Simulation summary

Task: estimate the DD-RSH-CAM result for the Pb_Sn defect in ordered inverse spinel zinc orthostannate [P4122] (remark: this charge state isn't settled).
Answer: shortest Pb–O separation, defect charge +2 2.07 Å, magnitude of the Pb displacement from its lattice site for defect charge +2 0.30 Å, shortest Pb–O separation, defect charge +1 2.08 Å, magnitude of the Pb displacement from its lattice site for defect charge +1 0.04 Å, shortest Pb–O separation, defect charge 0 2.09 Å and magnitude of the Pb displacement from its lattice site for defect charge 0 0.04 Å